Simulation summary

Q: What does r2SCAN+rVV10 give for cubic BiNaTeS (space group F-43m, #216)?
A: The bulk modulus is 41 GPa.

Q: What does DFT (PBEsol) give for rhombohedral GaCu7La6O14 (space group R-3, #148)?
A: The bulk modulus is 111 GPa.

Q: What does r2SCAN meta-GGA give for hexagonal In4Ti9C6 (space group P63/mmc, #194)?
A: The bulk modulus is 151 GPa.

Task: estimate the r2SCAN meta-GGA result for hexagonal W7Ti2NaSi18N36 (space group P-6m2, #187).
Answer: bulk modulus 87 GPa

Q: What does r2SCAN meta-GGA give for tetragonal AlFe3Ni4Cu8S16 (space group P-4, #81)?
A: The bulk modulus is 86 GPa.

Q: What does r2SCAN meta-GGA give for cubic perovskite BaRuO3 (space group Pm-3m)?
A: The bulk modulus is 176 GPa.

Task: estimate the r2SCAN meta-GGA result for triclinic Hf7TeO16 (space group P1, #1).
Answer: bulk modulus 196 GPa

Task: estimate the DFT (PBEsol) result for hexagonal GaTc3Sm2 (space group P63/mmc, #194).
Answer: bulk modulus 151 GPa

Q: What does r2SCAN+U give for monoclinic Mo15CdMg8O32 (space group Cm, #8)?
A: The bulk modulus is 154 GPa.

Task: estimate the r2SCAN meta-GGA result for cubic LiCs2Ge3Sb (space group P213, #198).
Answer: bulk modulus 18 GPa

Task: estimate the r2SCAN meta-GGA result for monoclinic Co2SiP (space group P21/c, #14).
Answer: bulk modulus 211 GPa

Task: estimate the r2SCAN+rVV10 result for orthorhombic TcMo17S36 (space group Amm2, #38).
Answer: bulk modulus 57 GPa

Q: What does r2SCAN meta-GGA give for Sm3Pd3Ga8 (space group Immm)?
A: The bulk modulus is 100 GPa.

Task: estimate the r2SCAN meta-GGA result for monoclinic Ta8Zr3C7 (space group C2/m, #12).
Answer: bulk modulus 233 GPa

Q: What does r2SCAN meta-GGA give for Zr3NiPt2 (space group Cmcm)?
A: The bulk modulus is 166 GPa.

Q: What does r2SCAN meta-GGA give for tetragonal Cu2SrSi2 (space group I4/mmm, #139)?
A: The bulk modulus is 92 GPa.

Task: estimate the r2SCAN meta-GGA result for Ta2Ir2GaAs (space group I-42d).
Answer: bulk modulus 209 GPa

Task: estimate the r2SCAN meta-GGA result for Nd2CuGa3 (space group Imm2).
Answer: bulk modulus 79 GPa

Task: estimate the r2SCAN+rVV10 result for rhombohedral In3SbTe4 (space group R-3m, #166).
Answer: bulk modulus 45 GPa

Q: What does r2SCAN meta-GGA give for monoclinic LiInO2 (lithium indate) (space group C2/m, #12)?
A: The bulk modulus is 116 GPa.

Task: estimate the r2SCAN meta-GGA result for trigonal Sc6K2Se3S6 (space group P-31m, #162).
Answer: bulk modulus 49 GPa

Task: estimate the r2SCAN+rVV10 result for hexagonal AgBa2Li2AsTe2 (space group P63mc, #186).
Answer: bulk modulus 37 GPa

Q: What does r2SCAN+rVV10 give for cubic BiK3Se3 (space group P213, #198)?
A: The bulk modulus is 17 GPa.

Q: What does r2SCAN meta-GGA give for Na3Bi(BO3)2 (space group P21/c)?
A: The bulk modulus is 54 GPa.

Task: estimate the r2SCAN meta-GGA result for tetragonal CdSb2O6 (space group P42/mnm, #136).
Answer: bulk modulus 186 GPa

Task: estimate the r2SCAN meta-GGA result for (VO)2P2O7 (space group Pbcn).
Answer: bulk modulus 72 GPa

Q: What does r2SCAN meta-GGA give for TiV2Tc2 (space group R-3m)?
A: The bulk modulus is 219 GPa.

Q: What does r2SCAN+rVV10 give for rhombohedral RhGaSe3 (space group R3m, #160)?
A: The bulk modulus is 48 GPa.

Q: What does r2SCAN meta-GGA give for rhombohedral Be17Sc2 (space group R-3m, #166)?
A: The bulk modulus is 116 GPa.

Task: estimate the r2SCAN meta-GGA result for hexagonal CuScSb (space group P-6m2, #187).
Answer: bulk modulus 87 GPa

Q: What does r2SCAN meta-GGA give for orthorhombic Al2NiCa (space group Cmcm, #63)?
A: The bulk modulus is 64 GPa.

Task: estimate the r2SCAN meta-GGA result for TaMo (space group Pm-3m).
Answer: bulk modulus 242 GPa